Calculated properties

Crystal & System & Theory & Remark & Result \\
\hline
gas-phase dissociative ionization e⁻ + MoCl(PMe3)2 → MoCl(PMe3)⁺ + PMe3 + 2 e⁻ & - & ωB97M-V//ωB97X-D3(BJ) & not checked against measurements & thermochemical threshold energy at 0 K 7.34 eV \\
an O vacancy in amorphous In-Ga-Zn oxide (In:Ga:Zn = 2:1:3) & 162-atom sample no. 2 & HISS + transition-state theory with r2SCAN prefactors & a learned potential made the glass; not checked against measurements; corrected for the glass's own relaxation & activation energy of the defect's diffusivity (charge +2, 100 to 400 °C) 0.98 eV; log10 of the diffusivity's Arrhenius prefactor in cm²/s (charge +2, 100 to 400 °C) -0.3 \\
one Mg atom on free-standing nanoporous graphene with a F-terminated one-ring pore (6 C atoms removed, 6 rim atoms each bonded to one F) & - & r2SCAN+rVV10 & not checked against measurements; a lower state that displaces an atom of the sheet isn't counted & barrier to pass through the sheet from its deepest site 1.34 eV \\
gas-phase dissociative electron attachment e⁻ + SnMe3Et → SnMe3⁻ + C2H5 & - & r2SCAN-D4//ωB97X-D3(BJ) & not checked against measurements & thermochemical threshold energy at 0 K 0.96 eV \\
amorphous phase of InGaZnO4 (270 K/ps quench) & O atom (neighbours Zn at 1.84 Å (which has 3 O), In at 2.09 Å (6 O), In at 2.11 Å (6 O); 3.0 Å from the defect) at an O vacancy (charge 0; the missing O was bonded to 1 In, 1 Ga and 2 Zn; nearest metals Ga at 1.7 Å, In at 1.8 Å, Zn at 2.5 Å, Zn at 2.6 Å and Ga at 3.4 Å), 1 eV broadening applied, energy calibrant: measured ZnO peak & r2SCAN with half a core hole & not checked against measurements; a learned potential made the glass & peak cross-section of the O K-edge absorption (1st of 3 peaks) 1.03 Mb; peak cross-section of the O K-edge absorption (2nd of 3 peaks) 0.80 Mb; peak cross-section of the O K-edge absorption (3rd of 3 peaks) 0.80 Mb \\
a-In2O3 & In atom (bonded to 5 O; 2.86 Å from the defect) at interstitial H (charge +1; as a hydroxyl; nearest metals In at 2.5 Å, In at 2.5 Å, In at 2.6 Å, In at 2.7 Å and In at 2.8 Å) & DFT-r2SCAN & such values missed their lab check, which had only other elements; a learned potential made the glass & quadrupole coupling C_Q of ¹¹⁵In -241 MHz; field-gradient asymmetry η 0.16 \\
Cl on the Sc sublattice at the Σ5 (210)[001] symmetric tilt GB of Cu3Au-type Al3Sc & solute coverage of one atom per 1.12 nm² & RPBE & not checked against measurements & Rice-Wang change in the work of separation per solute atom (negative if embrittling) (solute at its most stable site on either fracture surface) -2.90 eV \\
tetragonal (P42/nmc) HfO2:Bi with Bi at a cation-site fraction of 12.5% and compensating V_O at an O-site fraction of 3.12% & fully relaxed, single Hf28Bi4O62 SQS & DFT-PBEsol & the same calculation in r2SCAN+rVV10 missed its lab check; the tetragonal cell is distorted, and is tetragonal only on average & energy relative to the polar Pca21 phase -2.7 meV per formula unit \\
bare Mo(110) slab & MoCl5 adsorbed on a full inhibitor layer of trichloro(propyl)silane (bound by Si(nPr)Cl3 → SiC3H7* + 3 Cl*; 2.0 per nm²), slab cell with a surface area of 1.54 nm² & r2SCAN+rVV10 & the inhibitors move aside, over an unknown barrier & shortest distance from the molecule's Cl to the surface's Mo 2.47 Å; height of the precursor's Mo above the undisturbed layer's top heavy atom -2.2 Å; net Bader charge of the adsorbed molecule -1.33 e \\
normal Ge-Ge bond near the interface between Ge(001) and GeO2 & 1.1 Å into the Ge from interface 1, total charge 0, reaction: among the atoms of Ge-Ge + NH3, a step that breaks Ge-Ge, Ge-Ge, Ge-N and N-H and forms Ge-H, Ge-N and Ge-H & HISS + transition-state theory with a kT/h prefactor & one path at one site in one model; a more direct path may be much lower; not checked against measurements & log10 of the zero-point-corrected forward rate per second (at 125 °C) -27.2; log10 of the zero-point-corrected forward rate per second (at 400 °C) -10.6; log10 of the zero-point-corrected reverse rate per second (at 125 °C) 6.2; log10 of the zero-point-corrected reverse rate per second (at 400 °C) 9.1 \\
Sn adatom on Co(0001) & - & RPBE & the same calculation in r2SCAN+rVV10 missed its lab check on barriers & hopping diffusion barrier in the easiest direction 0.023 eV \\
Al2O3(0001) (α phase, clean surface) & C atom (in C4H12NSi; bonded to 3 H and Si; one of 2 alike) of reacted SiMe2(NMe2)2 (split into C4H12NSi (on Al and O) and C2H6N (on Al)), surface coverage 0.73 nm⁻² & r2SCAN ΔSCF on r2SCAN+rVV10 geometries & its lab check passed, but had no case like this; other products may be lower & core-level C 1s binding energy (from the vacuum level of the adsorbate-free surface, calibrated to one measured line) 289.04 eV \\
a-In-Ga-O (cation ratio In:Ga = 2:1) & In atom (neighbours O at 2.09, 2.13, 2.14, 2.18, 2.25 and 2.50 Å; nearest metal Ga at 3.04 Å; 3.87 Å from the defect) at an O vacancy (charge +1; the missing O was bonded to 1 In and 2 Ga; nearest metals Ga at 1.8 Å, Ga at 2.1 Å, In at 2.3 Å, In at 3.1 Å and In at 3.5 Å) & HSE06 on r2SCAN geometries & not checked against measurements; a learned potential made the glass; it may ionize in a larger cell; this method's Ga and In couplings were 30 to 70% too small in two measured radicals; the isotropic part lacks core polarization; this form is never the stable one in HSE06 & isotropic ¹¹⁵In hyperfine coupling 49.4 MHz; principal ¹¹⁵In hyperfine value (smallest in size) 49.0 MHz; principal ¹¹⁵In hyperfine value (middle in size) 49.6 MHz; principal ¹¹⁵In hyperfine value (largest in size) 49.6 MHz \\
zinc-blende GaP & migration of the aluminum interstitial, path: the lowest for long-range travel, charge +1 & DFT-r2SCAN & not checked against measurements & migration barrier 1.32 eV \\
(0001)-oriented β-Si3N4 with surface concentrations of 6.0 × 10¹⁴ NH2/cm² and 6.0 × 10¹⁴ NH/cm² & C atom (in C7H13N2Zr; bonded to 3 H and N; one of 2 alike) of the adsorbed product of the step N-Zr(C5H5)(NMe2)2* + NH3 → N-Zr(C5H5)(NH2)(NMe2)* + HNMe2 (earlier: ZrCp(NMe2)3 binds at N-H and loses NMe2 as HNMe2), surface coverage 0.67 nm⁻² & PBEsol ΔSCF on r2SCAN+rVV10 geometries & not checked against measurements; the product may have lower forms & core-level C 1s binding-energy shift (relative to C bonded to 3 H and N in gaseous ZrCp(NMe2)3) -1.19 eV \\
gas-phase dissociation GaMe2(NMe3)⁺ → GaMe(NMe3) + CH3⁺ & - & ωB97M-V//ωB97X-D3(BJ) & not checked against measurements & dissociation energy at 0 K 6.70 eV \\